Crystal  Space group  Theory  Ni–neighbour distance averaged over the 12 closest atoms [angstrom]
Co$_6$CuNi$_3$Ru$_6$  #42  DFT-PBEsol  2.536